1. H-terminated Si(100)-(2×1), one H per dimer atom, etch step (*Si)SiF3 + HCl(g) → *SiH + SiClF3(g) (HCl breaking the last Si-Si back bond; once the site has reacted with 2 HF), lateral cell area of 1.18 nm²: r2SCAN+rVV10 (remark: other bonds change too; the product probably lies well above its usual form) length of the new Si-H bond in the product 1.51 Å